Calculated properties

Q: What does ωB97M-V/SMD//B3LYP-D4 with no outer waters give for [Cd(CH2N5)(OH)(H2O)4] in aqueous solution (distorted octahedral, singlet, ligand bound by 1 ring N; ligand, in any protonation state: 5-aminotetrazolate)?
A: The Cd–N(ring) Wiberg bond index is 0.20, the Cd-OH bond order (Wiberg) is 0.28 and the Wiberg index of the cadmium–water bond is 0.06.